[a constant relaxation time in r2SCAN with spin-orbit coupling] Tl2SeCl6 (space group Fm-3m, cubic), temperature: 600, doping: 21: CRTA Seebeck coefficient α at an n-type doping level of 10²¹ cm⁻³ and 600 K = -79 uV/K, S (p-type, 10²¹ cm⁻³, 600 K, constant τ) = 200 uV/K
[Boltzmann transport at a constant relaxation time (r2SCAN's bands fitted to HSE06's, with spin-orbit coupling)] Mg3NbON3 (space group Pm-3m, cubic), temperature: 600, bands: hse06, doping: 21: CRTA Seebeck coefficient α at an n-type doping level of 10²¹ cm⁻³ and 600 K = -65 uV/K, electron transport effective mass at 600 K and a carrier density of 10²¹ cm⁻³ = 0.30 m0, Fermi surface complexity factor at an electron concentration of 10²¹ cm⁻³ and 600 K = 7.2, n-type PF_max (600 K, τ = 10 fs) = 62.2 μW/(cm K²), (S²σ)_max for electron doping along the highest-PF axis (CRTA, τ = 10 fs, T = 600 K) = 62.2 μW/(cm K²), n-type power factor anisotropy at 600 K (best-axis peak over worst-axis value at the same doping) = 1.0
[a constant relaxation time in r2SCAN with spin-orbit coupling] RbNbCl6 (space group F-43m), temperature: 600, doping: 21: CRTA Seebeck coefficient α at an n-type doping level of 10²¹ cm⁻³ and 600 K = -191 uV/K, S (p-type, 10²¹ cm⁻³, 600 K, constant τ) = 197 uV/K
[a constant relaxation time in r2SCAN with spin-orbit coupling] marcasite-type FeP2 (space group Pnnm), temperature: 600, doping: 21: CRTA Seebeck coefficient α at an n-type doping level of 10²¹ cm⁻³ and 600 K = -127 uV/K, S (p-type, 10²¹ cm⁻³, 600 K, constant τ) = 254 uV/K
[a constant relaxation time in r2SCAN with spin-orbit coupling] Tl2PtCl6 (space group Fm-3m, cubic), temperature: 600, doping: 21: CRTA Seebeck coefficient α at an n-type doping level of 10²¹ cm⁻³ and 600 K = -79 uV/K, S (p-type, 10²¹ cm⁻³, 600 K, constant τ) = 197 uV/K
[a constant relaxation time in r2SCAN with spin-orbit coupling] K2CuAs (space group Cmcm, orthorhombic): CRTA Seebeck coefficient α at an n-type doping level of 10²¹ cm⁻³ and 600 K = -64 uV/K, S (p-type, 10²¹ cm⁻³, 600 K, constant τ) = 175 uV/K
[a constant relaxation time in r2SCAN with spin-orbit coupling] KNbCl6 (space group F-43m, cubic), temperature: 600, doping: 21: CRTA Seebeck coefficient α at an n-type doping level of 10²¹ cm⁻³ and 600 K = -188 uV/K, S (p-type, 10²¹ cm⁻³, 600 K, constant τ) = 194 uV/K
[a constant relaxation time in r2SCAN with spin-orbit coupling] PdCl2 (space group C2/c, monoclinic), temperature: 600, doping: 21: CRTA Seebeck coefficient α at an n-type doping level of 10²¹ cm⁻³ and 600 K = -129 uV/K, S (p-type, 10²¹ cm⁻³, 600 K, constant τ) = 186 uV/K
[Boltzmann transport at a constant relaxation time (r2SCAN's bands fitted to HSE06's, with spin-orbit coupling)] Tl2PbOsO6 (space group R-3): CRTA Seebeck coefficient α at an n-type doping level of 10²¹ cm⁻³ and 600 K = -125 uV/K, conductivity mass for p-type doping of 10²¹ cm⁻³ at 600 K = 0.56 m0, S (p-type, 10²¹ cm⁻³, 600 K, constant τ) = 94 uV/K, n-type power factor anisotropy at 600 K (best-axis peak over worst-axis value at the same doping) = 2.3, ratio of the maximum p-type power factor along the best axis to the worst-axis power factor at the same carrier concentration and 600 K = 1.7, Fermi surface complexity factor at an electron concentration of 10²¹ cm⁻³ and 600 K = 3.3
[Boltzmann transport at a constant relaxation time (r2SCAN's bands fitted to HSE06's, with spin-orbit coupling)] double perovskite Ba2CaMoO6, temperature: 600, bands: hse06, doping: 21: CRTA Seebeck coefficient α at an n-type doping level of 10²¹ cm⁻³ and 600 K = -122 uV/K, electron transport effective mass at 600 K and a carrier density of 10²¹ cm⁻³ = 1.07 m0, Fermi surface complexity factor at an electron concentration of 10²¹ cm⁻³ and 600 K = 3.2, n-type PF_max (600 K, τ = 10 fs) = 39.7 μW/(cm K²), (S²σ)_max for electron doping along the highest-PF axis (CRTA, τ = 10 fs, T = 600 K) = 39.7 μW/(cm K²), n-type power factor anisotropy at 600 K (best-axis peak over worst-axis value at the same doping) = 1.0